Compound; Method; Distance to the nearest Ag atom at the step's foot [Å]; Atoms-in-molecules (Bader) charge at the step foot [e]; Magnitude of the Hirshfeld spin moment at the step's foot [μ_B]
Pd/Ag(100), single adatom at a close-packed step; r²SCAN+rVV10; 2.66; -0.23; 0.00